Calculated properties

## Q³ α-cristobalite SiO₂(101) surface (4.9 SiOH nm⁻²), band of the O-H stretch of OH bonded to B (one mode per cell) at the reacting site before the step B-O-H* + Hf(NMe2)4 → B-O-Hf(NMe2)3* + HNMe2 (earlier: BCl3 binds at O-H and loses Cl as HCl, then H2O replaces the grafted group's Cl with OH, releasing HCl (twice)), 1.6 nm² surface cell
r2SCAN+rVV10 results
remark: not checked against measurements
integrated IR absorption intensity per cell, polarised along the surface normal: 39 km/mol